ordered TiPtGe$_{0.25}$Si$_{0.75}$ (R3m), Pt$_{\mathrm{Ti}}^{0}$ defect (site 1 of 4), 36-atom cell, chemical potentials of the pure elements; HSE06 hybrid DFT (remark: doubtful: it includes the strain energy of another functional's geometry); E$_{form}$: 4.32 eV
PtNi$_2$ (0 0 1) surface (I4$_1$/amd), 22.0 Å slab; DFT (PBEsol); total magnetic moment per atom: 0.58 Bohr magnetons per atom
Ba$_2$Mg$_4$Sn$_3$Bi (P-4m2); HSE06 hybrid DFT; mean density of states in a window of roughly ±0.4 eV centred on E$_F$: 0.152 states/eV per atom
Ag$_4$TeO$_4$S (P2$_1$3), Sn$_{\mathrm{S}}$ defect, 1 of 4 replaced; HSE06 hybrid DFT; calculated widest gap in the density of states around E$_F$: 1.101 eV; calculated energy gap between occupied and unoccupied states: 0.000 eV
VPt$_3$S$_8$ (P-3m1), Nb$_{\mathrm{Pt}}$ defect (site 1 of 2), 1 of 9 replaced; PBEsol+DMFT; largest local d moment surviving at long times in the paramagnet: 1.002 μ_B; largest equal-time local magnetic moment of any d shell: 1.966 μ_B
Ba$_2$InO$_4$ (I4/mmm); SevenNet-l3i5 (machine-learned potential); volume per atom: 17.9 Å³ per atom
Ti3CN2 (P4/nmm); DFT (PBEsol); mean density of states in a window of roughly ±0.4 eV centred on E$_F$: 0.339 states/eV per atom
Sc2Fe3Cu (P63/mmc); DFT (PBEsol); mean density of states in a window of roughly ±0.4 eV centred on E$_F$: 1.011 states/eV per atom; spin polarisation near the Fermi level: -15.94 %; Voigt–Reuss–Hill shear modulus: 57.52 GPa; modulus of elasticity (Hill average): 150.7 GPa; elastic modulus C$_{11}$: 211.2 GPa; elastic modulus C$_{12}$: 99.26 GPa
Mg$_5$Rh$_2$Pt (Pbam), Rh$_{\mathrm{Pt}}^{0}$ defect, 32-atom supercell; HSE06 hybrid DFT; mean density of states in a window of roughly ±0.4 eV centred on E$_F$: 0.291 states/eV per atom
KNa2P (Fm-3m), (110) surface, 7.6 Å film; HSE06 hybrid DFT; EA: 2.66 eV
Mg$_3$Y$_3$AgZn$_2$ (10-10) surface (P-62m), 6.5 Å slab; DFT (PBEsol); E$_{surf}$: 1.31 J/m^2
ordered HgSe$_{0.5}$Te$_{0.5}$ (1 1 0) surface (I-42d), 9.0 Å slab; HSE06 hybrid DFT; EA: 4.25 eV
MoRu$_4$Al$_3$ (1 0 0) surface (I4/mmm), 4.2 Å slab; HSE06 hybrid DFT; mean density of states in a window of roughly ±0.2 eV centred on E$_F$: 0.530 states/eV per atom
TiS2 (P-3m1), Cu substituting for Ti, 1 in 9; HSE06+D3(BJ) (remark: doubtful: it includes the strain energy of another functional's geometry); energy of substitution: 6.22 eV
TaNb2W2Mo (Cmmm), (100) surface, 9.6 Å film; optPBE-vdW; mean density of states in a window of roughly ±0.2 eV centred on E$_F$: 1.266 states/eV per atom
KCaBrI2 (P21/m), (010) surface, 9.2 Å film; r²SCAN+D3(BJ) (remark: doubtful: it includes the strain energy of another functional's geometry); E$_{surf}$: 0.27 J/m^2
SrMgZn$_2$F$_8$ (0 1 0) surface (Cmmm), 10.6 Å slab; r2SCAN meta-GGA; E$_{surf}$: 0.47 J/m^2
Ag$_2$ZnGeTe$_4$ (I-42m); r²SCAN+D3(BJ)-ATM; mean density of states in a window of roughly ±0.4 eV centred on E$_F$: 0.140 states/eV per atom
RuPt$_4$Pd (P4/mmm), Pd$_{\mathrm{Ru}}^{0}$ defect, 54-atom cell, chemical potentials of the pure elements; PET-OMAD-S (machine-learned potential); E$_{form}$: 0.04 eV
AlB2-type VB2 (P6/mmm), S substituting for B, 1 in 16; DFT (PBEsol); energy of substitution: 5.31 eV
Cs2RbI3 (Immm); DFT (PBEsol); m$_h$* (harmonic average over directions): 1.126 m_e; Voigt–Reuss–Hill shear modulus: 4.70 GPa; modulus of elasticity (Hill average): 12.25 GPa; polycrystalline Poisson's ratio ν (Hill average): 0.303; polycrystalline P-wave velocity: 2.093 km/s
RhCuZn6 (Pmm2), neutral Rh vacancy, 32-atom cell; DFT-LDA; mean density of states in a window of roughly ±0.4 eV centred on E$_F$: 0.296 states/eV per atom
MgPbSn$_4$Se$_6$ (P2/m); HSE06 hybrid DFT (remark: doubtful: the k-points may have missed a band edge, or a crossing of bands); calculated energy gap between occupied and unoccupied states: 0.022 eV
Co$_3$Cu$_4$ (R3m), Au$_{\mathrm{Cu}}$ defect (site 3 of 4), 25% Au doping; WC; mean density of states in a window of roughly ±0.4 eV centred on E$_F$: 0.763 states/eV per atom; spin polarisation near the Fermi level: -57.17 %; net μ$_{spin}$ per cell: 4.83 μ_B; maximum atom-resolved spin moment: 1.621 μ_B